First-principles data

gaseous ZrCp(NH2)3⁻, doublet, anion of: triamido(cyclopentadienyl)zirconium
functional: ωB97X-D3(BJ)
remark: more diffuse functions might bind the anion more; the ion is at best metastable
ZPE: 4.221 eV

elementary step SiH_ad → H_ad + Si_ad on the Mo(110) surface in the presence of 7.1 coadsorbed SiCl per nm², 1.12 nm² cell
functional: harmonic transition-state theory on RPBE//rev-vdW-DF2
remark: the barrier may be far too high, as the top wasn't joined to the reactant; no saddle, as the path falls straight to the products
log10 of the forward rate constant in s⁻¹ at 200 °C: -6.8
log10 of the forward rate constant in s⁻¹ at 300 °C: -3.3
log10 of the forward rate constant in s⁻¹ at 400 °C: -0.9
log₁₀(k_−1/s⁻¹), reverse step, per site with θ = 1 for each reacting adsorbate, T = 300 °C: 3.3

(001) face of silicon (2×1 structure, rest of the surface covered with H), band of the symmetric Ge-H stretch of GeH3 bonded to Ge (one mode per cell) at the reacting site after the step Ge2H6(g) → GeH3* + GeH3* (at neighbouring atoms of two dimers in one row (bare Si and bare Ge)), 2.4 nm² cell
functional: PBEsol
remark: the product may have lower forms
average interatomic distance in the bonds that stretch: 1.537 Å

amorphous SiO2 of ordinary density, built by bond switching, reaction Si-O + H2O → Si-OH + H-O of one molecule with one Si-O bond, at one 1.63 Å bond picked for a low transition state, with the attacked Si bonded to 4 O, and the leaving O to 2 Si at an angle of 130° to the bond, at the transition state
functional: r2SCAN+rVV10
remark: the glass is a bond-switching model
Bader charge on the attacked Si atom: 3.27 e
Bader charge on the leaving O atom: -1.55 e
net atomic charge of the molecule's O from Bader analysis: -1.43 e
Bader charge q(H) of the transferred atom: 0.67 e

BuNH2 adsorbed on diamond(100)-(2×1), with one H on each dimer atom, coverage 0.99 per nm², intact
functional: r2SCAN+rVV10
remark: not checked against measurements
electronic adsorption energy ΔE_ads, exothermic negative: -0.43 eV

the aqueous conversion of [Zn(C2O4)2(H2O)]²⁻ (trigonal bipyramidal, singlet, ligand bound by 4 carboxyl O) to [Zn(C2O4)2(H2O)2]²⁻ (octahedral, singlet, ligand bound by 4 carboxyl O), balanced by liquid water; ligand, in any protonation state: oxalate
functional: LC-ωPBE-D3(BJ)/SMD//B3LYP-D4 with no outer waters
remark: not checked against measurements
standard Gibbs free energy change at 25 °C: 11.5 kJ/mol

otherwise hydrogen-terminated Ge(110) surface, band of the torsion of SiH bonded to Ge (mixed with the bend of H bonded to Ge and Si; one mode per cell) at the reacting site after the step SiH3* → SiH* + H2(g) (at two bonded surface atoms (Ge-SiH3 and Ge-H)), 1.4 nm² cell
functional: rev-vdW-DF2
remark: the product may have lower forms
harm. freq.: 419 1/cm

glassy InGaZnO4, In atom (with a share of the trapped electrons; neighbours O at 2.10, 2.24 and 2.30 Å; nearest metal In at 2.99 Å; 3.11 Å from the defect) at interstitial H (charge -1; as a hydroxyl; nearest metals Zn at 2.4 Å, Ga at 2.4 Å, Zn at 2.7 Å, In at 3.1 Å and In at 3.3 Å)
functional: r2SCAN ΔSCF
remark: not checked against measurements; a learned potential made the glass; metals trap two of the electrons, and in HSE06 such forms are almost never as stable as charge +1; includes a lasting rearrangement of the glass; without the cell's charged background, about 0.2 eV higher per unit of positive charge
core-electron binding energy shift ΔCEBE of In 3d from the In mean in the defect-free film: 0.35 eV

hafnium nitride (Fm-3m), vacancy-mediated migration of Si, on Hf's site, paired with a vacancy of Hf, rich limits set by the pure elements or spontaneous vacancies, ignoring other compounds
functional: PBEsol on r2SCAN geometries
remark: the same calculation in r2SCAN missed its lab check; diffusion in real samples may be far faster
diffusion activation energy at the equilibrium vacancy concentration under Hf-rich conditions: 6.03 eV
diffusion activation energy at the equilibrium vacancy concentration under N-rich conditions: 4.14 eV

elementary step AlFI3* → AlFI2* + I* at the Al/Rh-terminated (110) surface of RhAl
functional: harmonic transition-state theory on r2SCAN+rVV10//rev-vdW-DF2
remark: the same calculation in rev-vdW-DF2 missed its lab check on barriers; an adsorbate has partly split; the barrier may be too low, as DFT didn't follow the whole path
log10 of the forward rate constant in s⁻¹ at 200 °C: 9.6
log10 of the forward rate constant in s⁻¹ at 300 °C: 10.1
log10 of the forward rate constant in s⁻¹ at 400 °C: 10.5

BPSG with an atomic ratio B:P:Si = 3:2:14 (modeled as Si28B6P4O75), reaction P-O + NH3 → P-NH2 + H-O of one molecule with one P-O bond, at one 1.56 Å bond picked for a low transition state, with the attacked P bonded to 4 O, and the leaving O to 1 B and 1 P at an angle of 110° to the bond
functional: PBE0-D3(BJ) on r2SCAN+rVV10 geometries
remark: the glass is a bond-switching model
calculated supercell bandgap at the Γ point prior to insertion of the molecule: 7.63 eV
calculated Eg(Γ) of the cell in the reactant complex: 7.25 eV
calculated zone-centre energy gap of the cell at the product geometry: 7.43 eV

pristine W(110), C atom (in CO; bonded to O, and to 3 W of the surface) of the adsorbed product of the step Mo(CO)6 → Mo(CO)5* + CO*, coverage 0.88 per nm²
functional: r2SCAN ΔSCF on r2SCAN+rVV10 geometries
remark: not checked against measurements; the product may have lower forms
C 1s core-level shift (work function of the adsorbate-free surface added) with respect to C bound to O and Mo in gaseous molybdenum hexacarbonyl: -3.84 eV
initial-state part of the C 1s shift (relative to C bonded to O and Mo in gaseous hexacarbonylmolybdenum, after adding the adsorbate-free surface's work function): -0.43 eV
final-state (screening) part of the C 1s shift (relative to C bonded to O and Mo in gaseous hexacarbonylmolybdenum, after adding the adsorbate-free surface's work function): -3.41 eV

Zn substituting for one Al atom at a depth of 4.2 Å in Al/Ni-terminated NiAl(110)
functional: rev-vdW-DF2
height of the zinc atom over the uppermost atoms of the pristine surface: -4.17 Å
off-center displacement of Zn: 0.00 Å
nearest Zn–Ni separation: 2.51 Å
nearest Zn–Al separation: 2.86 Å
atoms-in-molecules (AIM) charge of zinc: 0.12 e
largest atomic displacement in the host lattice: 0.03 Å

an isolated pair of neutral Ca and Ta atoms, lowest electronic state found, head-on collision, by centre-of-mass energy
functional: scalar-relativistic r2SCAN
remark: not checked against measurements; lacks spin-orbit coupling, which matters here
r_min(E = 1 eV): 2.011 Å
r_min(E = 3 eV): 1.845 Å
r_min(E = 10 eV): 1.605 Å
r_min(E = 30 eV): 1.358 Å
r_min(E = 100 eV): 1.076 Å

amorphous Al2O3 with 7.2×10¹⁴ OH/cm², reaction O-H* + MoCl5 → O-MoCl4* + HCl at a full inhibitor layer of butyl(dimethylamino)dimethylsilane (bound by SiMe2(nBu)(NMe2) + H* → SiC6H15* + C2H7N; 2.7 per nm²), 1.11 nm² cell, gas at 10 Pa
functional: transition-state theory on rev-vdW-DF2//r2SCAN+rVV10
remark: not checked against measurements; a higher saddle may lie on the way; from a constrained structure, not a true saddle; one patch of a glass that a learned potential made; the slab has a lower form; with estimated vibrations
log10 of the surface reaction rate constant relative to the adsorbed state, k in s⁻¹, T = 400 °C: -13.1

gaseous CoCl(NH2)⁺, quintet, cation of: amidochlorocobalt
functional: r2SCAN-D4//ωB97X-D3(BJ)
remark: the triplet is spin-contaminated, so the true gap may differ much; a ground state's spin is unsure
ΔE(quintet → triplet) excluding zero-point energy: 0.33 eV

O atom elimination from TeOCl upon gas-phase electron capture to leave the TeCl⁻ anion
functional: B2GP-PLYP-D3(BJ)//ωB97X-D3(BJ)
remark: not checked against measurements
thermochemical threshold Eth(0 K): 1.28 eV

Si0.5Ge0.5(100)-(2×1), with one H on each dimer atom, etch step Cl2(g) → Cl (on a further Ge) + Cl (on a further Si), with the surface's Si-Ge parted (the first reaction of Cl2 near the Si-Ge dimer bond of (*Ge)2(*GeH)SiH), at a site where one Ge atom starts bonded to H at 1.54, Si at 2.40, Si at 2.41, Si at 2.44 Å, 1.22 nm² cell
functional: r2SCAN+rVV10
remark: not checked against measurements; one random arrangement of the alloy
adsorption energy before reaction (negative if bound): -0.25 eV
reaction energy from the separated reactants to the product: -3.28 eV

reaction Ru(hfac)2(CO)2* + H* → Ru(hfac)(CO)2* + Hhfac* on Ru(0001), Hhfac: hexafluoroacetylacetone (enol), hfac: hexafluoroacetylacetonate
functional: RPBE//rev-vdW-DF2
remark: only an estimate, as no saddle converged
Ea relative to separately adsorbed reactants: 1.12 eV

Ruddlesden-Popper Sr4Ti3O10 with 2 Al for Ti and 1 O vacancy in 2 formula units, lowest arrangement found, stress-free, space group Amm2, the ideal Ruddlesden-Popper cell's axes a ≤ b, single domain at 0 K and fixed strain
functional: LDA
remark: the same calculation in r2SCAN+rVV10 missed its lab check; its symmetry isn't settled
dielectric constant along b between fields of ±1 MV/cm: 44.7
electric-field-induced polarisation in the b direction under 1 MV/cm: 3.87 μC cm⁻²
energy storage density at 1 MV/cm along b: 1.92 J/cm³

the aqueous cleavage of the Si-N bond of Si(NH2)2F-NHSiH3 (a cluster model of silicon nitride) by water, 2 further explicit waters, in pure water, associative path
functional: ωB97M-V/SMD//B3LYP-D4
remark: this method missed its lab check
ΔE_elec of the reactant complex vs. separated reactants: -37.5 kJ/mol
relative electronic energy of TS1 (Si–O bond forming, separated reactants = 0): -19.9 kJ/mol
ΔEel (separated reactants → INT1 adduct): -26.4 kJ/mol
relative electronic energy of TS2 (3 H transfers, separated reactants as zero): 10.3 kJ/mol
electronic energy of the second reaction intermediate (adduct) measured from the reactants at infinite separation: -99.1 kJ/mol
electronic energy of the third transition state (hydrogen transfer) with respect to the separated reactants: -27.2 kJ/mol

gas-phase dissociative attachment (e + GeCl(OH)2 → OH + GeCl(OH)⁻)
functional: B2GP-PLYP-D3(BJ)//ωB97X-D3(BJ)
remark: not checked against measurements
thermochemical threshold Eth(0 K): 1.34 eV

gas-phase SiOBr2 fragmenting into SiBr2 and atomic oxygen
functional: ωB97M-V//ωB97X-D3(BJ)
remark: not checked against measurements
bond cleavage energy at 0 K: 5.35 eV

pristine Cu(111), ordered monolayer of the thiol C11H25NS (R-SH → RS* + ½ H2, R = 11-aminoundecyl), 4.55 molecules per nm², 1 per cell
functional: optB88-vdW on rev-vdW-DF2 geometries
remark: not checked against measurements; noisy by about 0.05 eV
surface work function prior to functionalisation: 5.06 eV

gaseous PtCl2(CO), name: carbonyldichloroplatinum
functional: ωB97X-D3(BJ)
Hirshfeld charge of the platinum atom: 0.42 e
Hirshfeld atomic charge of each Cl: -0.27 e
net Hirshfeld charge on coordinated CO: 0.12 e

Σ7 (321) twin boundary in B20 CoSi
functional: LDA + Landauer transport
remark: the same calculation in r2SCAN missed its lab check on pure metals' clean boundaries; sensitive to the cell, as the crystal has few channels; its magnetic state is unsure
spin-up RA product: 60.1 fΩ m²
specific resistance of the spin-down channel: 60.1 fΩ m²

interstitial O in non-crystalline In-Ga oxide of metal ratio In:Ga = 1:2, at a site where it rests at charge 0 as a peroxide ion, with O bonded to Ga at 2.00 Å, In at 2.27 Å, and O bonded to Ga at 1.91 Å, Ga at 2.02 Å
functional: HSE06
remark: a learned potential made the glass; not checked against measurements, and a related check on crystals missed; the RPA puts such levels lower in energy; one site in one model
E_CBM - E(0/2−): 1.19 eV

Ta2O5 with an amorphous structure, reaction Ta-O + HF → Ta-F + H-O of one molecule with one Ta-O bond, at one 2.06 Å bond picked for a low transition state, with the attacked Ta bonded to 5 O, and the leaving O to 2 Ta at an angle of 139° to the bond
functional: r2SCAN+rVV10
remark: a learned potential made the glass; other bonds change too; the attacked bond doesn't fully break
zero-point vibrational energy correction to the reaction energy (isolated molecule and bare glass as reactants): 0.10 eV

V_O with added F near the a-Al2O3/a-InGaZn4O7 interface, 2.2 Å into the amorphous InGaZn4O7 from interface 1
functional: HISS
remark: one site in one model; a lower structure may be missing; not checked against measurements
passivation energy with respect to molecular F2 for EF at midgap of amorphous InGaZn4O7 (exothermic < 0): -4.54 eV
E_reaction (passivation by HF, −1/2 H2) at EF = E_midgap of a-InGaZn4O7, negative for exothermic: -1.50 eV

non-crystalline In-Al oxide with In and Al in a 2:1 molar ratio
functional: r2SCAN
remark: a learned potential made the glass; not checked against measurements; sensitive to soft modes
ionic part of the static dielectric constant: 10.2

yttrium replacing hafnium paired with a vacancy of oxygen at the 180-degree domain wall on (100) in polar orthorhombic (Pca21) Hf0.5Zr0.5O2, with the tetragonal pattern reversed and the polar layers in register, cations ordered in planes that alternate along c, charge +1, defect at (0, 0, 0) and (0.25, -0.25, 0.25) of the non-polar parent's cell, 3-fold O site, one defect per 51 Å² of wall, wall moving with oxygen crossing the cation plane
functional: r2SCAN on r2SCAN+rVV10 geometries
remark: not checked against measurements
barrier to domain-wall motion in the defect-free reference, same wall area: 0.105 eV

aq. reaction producing H2SO4 + GeH2(SiH3)(OSiH3) from S(O)2(OH)(OOH) + GeH2(SiH3)2, undissociated molecules at 1 mol/L in pure water, no explicit solvent
functional: DLPNO-CCSD(T)/CBS//B3LYP-D4 plus ωB97M-V/SMD solvation
remark: checked against only a few measurements
Gibbs free energy of reaction at 25 °C: -444.2 kJ/mol